r2SCANh gives BaSrCaP2 (P3m1) a calculated band gap of 2.23 eV.